Computed values

Formula	Space group	Case	Functional	Ionization potential (IP) [eV]
Bi2S3	R-3m	sheet, 2 layers	HSE06@PBE	6.54